Simulation summary

Within ωB97X-D3(BJ), gaseous SO2Cl⁻ (singlet, anion of: chlorodioxosulfur) is found to have a ZPVE of 0.236 eV.
Within ωB97M-V//PBE0-D3(BJ), the gas-phase reaction TaCl4(dmae) → TaCl4 + dmae (dmae: 2-dimethylaminoethoxo) (remark: not checked against measurements; unsure, as CCSD(T) disagrees) is found to have a reaction enthalpy for bond cleavage at 298 K of 463.2 kJ mol⁻¹, a Δ_rG (298 K, 1 bar) of 395 kJ mol⁻¹, a Δ_rG (500 K, 1 bar) of 349 kJ mol⁻¹ and a Δ_rG (700 K, 1 bar) of 305 kJ mol⁻¹.
Within r2SCAN, an O atom (bonded to 2 In and 1 Ga; 2.85 Å from the defect) at interstitial H (charge +1; as a hydroxyl; nearest metals Zn at 2.2 Å, Ga at 2.5 Å, Ga at 2.8 Å, Zn at 2.8 Å and In at 3.0 Å) in amorphous multicomponent oxide with In, Ga and Zn cations in a mole ratio of 3:1:2 (remark: not checked against measurements; a learned potential made the glass; without the cell's charged background, about 0.2 eV higher per unit of positive charge; with the core hole its sign may differ) is found to have an initial-state oxygen 1s core-electron binding energy minus its mean value in the film without defects of -0.47 eV and an O 1s binding energy shift without final-state effects, relative to the same atom in the absence of the defect of 0.14 eV.
the gas-phase ion-pair formation e⁻ + GeHMeCl → GeHMe⁺ + Cl⁻ + e⁻ was studied in CCSD(T)//ωB97X-D3(BJ) (remark: not checked against measurements), where its thermodynamic energy threshold E_thr at 0 K equals 7.98 eV.
monoclinic (P21/c) HfO2 with N on 9.38% of the anion sites and compensating vacancies on 4.69% of the O sites (stress-free, Hf32O55N6 cell) was studied in r2SCAN (remark: not checked against measurements), where its tr(ε_∞)/3 equals 4.78.
An O atom (bonded to 2 In and 2 Zn at 1.98 to 2.25 Å) in amorphous multicomponent oxide with In, Ga and Zn cations in a mole ratio of 4:2:3 (undefected host, quenched structure no. 6) was studied in r²SCAN with semicore states (remark: such values missed their lab check; a learned potential made the glass), where its ¹⁷O quadrupolar coupling constant C_Q equals 2.48 MHz.
Within r2SCAN, an In atom (bonded to 5 O at 2.08 to 2.29 Å) in amorphous multicomponent oxide with In, Ga and Zn cations in a mole ratio of 2:1:1 (undefected host, quenched structure no. 5) (remark: such values missed their lab check, which had only other elements; a learned potential made the glass) is found to have a quadrupole coupling constant C_Q of ¹¹⁵In of 118 MHz and an EFG asymmetry parameter η of 0.50.
Within r2SCAN, the Va_{Re} defect in Al₆Re (Cmcm) (remark: this method missed its lab check on diffusion in compounds) is found to have a defect formation energy (effective), E_f^eff, for the on-stoichiometry crystal at 300 °C of 1.20 eV.
Within r²SCAN with semicore states, an In atom (bonded to 4 O at 2.03 to 2.10 Å) in amorphous multicomponent oxide with In, Ga and Zn cations in a mole ratio of 5:1:6 (undefected host, quenched structure no. 4) (remark: such values missed their lab check, which had only other elements; a learned potential made the glass) is found to have a quadrupole coupling constant C_Q of ¹¹⁵In of 211 MHz.
The reaction iPrOH → C3H7O* + H* (by C-H scission; iPrOH = isopropanol) on clean Ru(0001) surface (lateral cell area 1.01 nm², under 10 Pa of gas) was studied in transition-state theory on rev-vdW-DF2//r²SCAN+rVV10 (remark: this method missed its lab check on sticking probabilities; assumes that the H is carried off), where its log₁₀ of the net reaction rate per surface site (s⁻¹) at 150 °C, side reactions ignored equals 3.8, its log₁₀ of the net reaction rate per surface site (s⁻¹) at 250 °C, side reactions ignored equals 3.1, its log₁₀ of the net reaction rate per surface site (s⁻¹) at 350 °C, side reactions ignored equals 2.5 and its log₁₀ of the net reaction rate per surface site (s⁻¹) at 450 °C, side reactions ignored equals 2.2.
gaseous Ir(C5Me5)(CO)2 (name: dicarbonyl(pentamethylcyclopentadienyl)iridium) was studied in ωB97X-D3(BJ), where its ZPVE equals 6.577 eV.
Within r2SCAN, an extra Mo atom in amorphous Ru50Zr50 (relaxed from the largest voids, mean over sites) (remark: a learned potential made the glass) is found to have a Bader charge of Mo at its equilibrium site of -0.42 e, an atomic volume of Mo at its relaxed site from Bader analysis of 19.8 Å³, a magnetic moment of Mo at its equilibrium site of 0.0 Bohr magnetons and a d_NN of Mo at its relaxed site of 2.47 Å.
Within LAK on r²SCAN geometries, an O atom (bonded to 3 Ga; 3.47 Å from the defect) at an O vacancy holding two H (charge +2; as one H on metal and a hydroxyl; the missing O was bonded to 4 Ga; nearest metals Ga at 1.8 Å, Ga at 2.0 Å, Ga at 2.2 Å, Ga at 2.2 Å and Ga at 3.3 Å) in a-InGaO (In:Ga = 1:2) (remark: such values missed their lab check; a learned potential made the glass) is found to have a ¹⁷O quadrupolar coupling constant C_Q of 5.42 MHz.
electron-impact dissociative attachment of AuCl₃ gas forming AuCl₂ and Cl⁻ was studied in B2GP-PLYP-D3(BJ)//ωB97X-D3(BJ) (remark: not checked against measurements), where its thermodynamic energy threshold E_thr at 0 K equals -2.22 eV.
Within B3LYP-D4/C-PCM, the aqueous cleavage of the Si-O bond of SiF-O at a corner of the cage Si4O6, whose other corners bear H (a cluster model of SiO2) by HF (extra explicit waters: 3, etchant: 1 M, mechanism: associative) (remark: this method missed its lab check) is found to have a ΔG(lower → upper point) at T = 25 °C using the barrier-determining pair from ωB97M-V of 30.3 kJ mol⁻¹.
Within r²SCAN with HSE06 band edges, As on Sn's site in rutile SnO2 (P42/mnm) (with the pure elements as reservoirs) (remark: not checked against measurements) is found to have a formation energy (E_F = E_g/2) of 1.52 eV and a preferred defect charge q with the electron chemical potential at mid-gap of 1 e.